First-principles data

- Au2PtSc (P4/mmm): r²SCAN atomic volume 17 A^3/atom